Compound	Space group	Case	Method	Remark	Result
BaZn2Al5	Immm	-	SOGGA11	-	DOS within ~0.4 eV of E_F 0.292 states/eV per atom
Rb4SeTe	R-3m	neutral rubidium vacancy defect (4-fold site), 24-atom cell	DFT-PBEsol	-	M_tot per cell 1 Bohr magnetons; largest local spin magnetic moment μ_spin 0.086 Bohr magnetons
ZrTa2Ge6	C222	-	MS-B86bl	doubtful: it includes the strain energy of another functional's geometry	ZrGe2–TaGe2 mixing energy (P6222 endmembers as reference) -12.41 meV atom⁻¹
NiAuSn3	P21/c	-	DFT-HSE06	-	DOS within ~0.4 eV of E_F 0.361 states/eV per atom
Ba2SrZn2Ga2(11-20) slab	R-3m	4.5 Å film	HISS	doubtful: it includes the strain energy of another functional's geometry	surface energy per unit area 0.53 J/m^2
bridgmanite (MgSiO3)	-	bromine dopant on an oxygen site (4-fold site), 1 in 24	DFT (LDA)	doubtful: it includes the strain energy of another functional's geometry	substitution energy E_sub 11.30 eV
MgCdSi2P4	I-4	zinc dopant on a cadmium site, 1 in 4	DFT-HSE06	-	calculated maximum bandgap in the neighbourhood of the Fermi energy 2.064 eV; calculated energy gap between occupied and unoccupied states 2.064 eV
Zr3NO	R-3	-	HISS	-	DOS within ~0.2 eV of E_F 0.363 states/eV per atom
AlPS4	C2/m	neutral interstitial phosphorus, 48-atom cell	rVV10	doubtful: the cell isn't fully relaxed	M_tot per cell 1 Bohr magnetons; largest local spin magnetic moment μ_spin 0.232 Bohr magnetons
In12GaSn3	P4/mmm	neutral interstitial gallium, 32-atom cell	DFT-r2SCAN	-	largest displacement of a host atom 1.207 Å
NaCdAs	F-43m	-	DFT (LDA)	doubtful: it includes the strain energy of another functional's geometry	heat of formation -0.34 eV atom⁻¹
PtNi2Cu3	Cm	neutral platinum antisite on the copper site (site 3 of 3), 36-atom cell	DFT-PBEsol	doubtful	spin polarization near the Fermi level -3.76 %
LaS2(100) slab	Pnma	12.1 Å film	HISS	-	calculated band gap E_g 1.54 eV
orthorhombic perovskite BaTiO3	-	magnesium dopant on a titanium site, 1 in 8	DFT-PBEsol	-	substitution energy E_sub 5.84 eV
In2Ga4P3As3	P1	tin dopant on an indium site (next to 2 As and 2 P), 1 in 4	DFT-r2SCAN	-	calculated maximum bandgap in the neighbourhood of the Fermi energy 0.675 eV; calculated energy gap between occupied and unoccupied states 0.000 eV
Sr2RuCoSi2	P-4m2	neutral strontium vacancy defect, 24-atom cell	DFT-r2SCAN	-	DOS within ~0.4 eV of E_F 0.506 states/eV per atom
NbGe2	P3_212	vanadium dopant on a niobium site, 1 in 9	DFT-r2SCAN	-	DOS within ~0.4 eV of E_F 0.351 states/eV per atom
Ir3Rh	-	(111) thin film, about 9 Å thick	DFT-HSE06	-	electron work function 5.47 eV
Cs2SnBr4I2	I4/mmm	-	DFT-HSE06	-	CBM effective mass 0.40 m₀
VRu3(10-10) slab	P6_3/mmc	9.3 Å film	DFT-r2SCAN	-	electron work function 4.64 eV
La4AgZn3	P4/mmm	-	DFT (LDA)	-	DOS within ~0.4 eV of E_F 0.960 states/eV per atom
RuNbO4(100) slab	P-42_1m	9.6 Å film	HISS	doubtful	calculated band gap E_g 0.83 eV
Ba3Sc2ZrO9	P-3m1	yttrium dopant on a scandium site, 1 in 4	DFT-HSE06	doubtful: it includes the strain energy of another functional's geometry	substitution energy E_sub 0.66 eV
RuIr2Co	I-4m2	silver dopant on an iridium site (site 1 of 2), 1 in 16	DFT-PBEsol	doubtful	DOS within ~0.4 eV of E_F 1.256 states/eV per atom; spin polarization near the Fermi level 0.36 %; M_tot per cell 0.114 Bohr magnetons; largest local spin magnetic moment μ_spin 0.686 Bohr magnetons
Ge2Si(110) slab	Cmc2_1	11.8 Å film, hydrogen-capped	DFT-r2SCAN	-	surface energy referenced to the bulk and molecular H2 0.300 J/m^2
LaCe2Fe3Ge9	Fmm2	-	PET-OMat-S (machine-learned potential)	-	incompressibility 95 GPa
KTaO3	Pm-3m	arsenic dopant on a tantalum site, 1 in 8	DFT-r2SCAN	-	cell parameter a 3.965 Å; average of the 6 shortest interatomic distances from the doping site 1.908 Å; change in cell volume per atom -2.267 %
Fe2Co8Ni5Pd	Cm	-	PET-OMat-S (machine-learned potential)	-	shear sound speed (polycrystalline) 3.120 km/s; θ_D from the mean sound velocity 461.4 K
Ti2NiAl	I4/mmm	(100) surface, 8.2 Å film	MEAM (force field)	-	surface energy per unit area 2.10 J/m^2
β-HfMo2O8	C2/c	tungsten dopant on a molybdenum site, 1 in 8	DFT (LDA)	doubtful: it includes the strain energy of another functional's geometry	substitution energy E_sub -0.32 eV
CdIn5Al2Sb8	I-4	far pair	MS1	-	calculated maximum bandgap in the neighbourhood of the Fermi energy 0.289 eV; calculated energy gap between occupied and unoccupied states 0.000 eV
TiVO4	P2_12_12_1	-	WC	-	net magnetization 0.17 μB per atom